First-principles data

When a substitutional P impurity at the Te site in Sc2SeTe (R3m, no. 160) (sublattice concentration 1/7) is calculated with r²SCAN, the a-axis lattice constant is 3.883 Å, the length of lattice vector c is 20.50 Å, the average distance from the dopant site to its 6 nearest neighbors is 2.739 Å and the lattice volume change on a per-atom basis is -1.603 %.
When the (001) facet of Au2I4RbTl (I222, no. 23) (13.0 Å thick film) is calculated with GGA-PBEsol, the surface energy is 0.1 J/m².
When SnGe5Se5Te (P3m1) is calculated with HSE, the calculated largest gap near EF is 0.470 eV and the calculated HOMO-LUMO gap is 0.470 eV.
We ran SevenNet-l3i5 (machine-learned potential) on a neutral F vacancy in F6Hg2OZn2 (Fd-3m, no. 227) (44 atoms per supercell, pure elements as reference) and found that its energy of formation is 3.0 eV.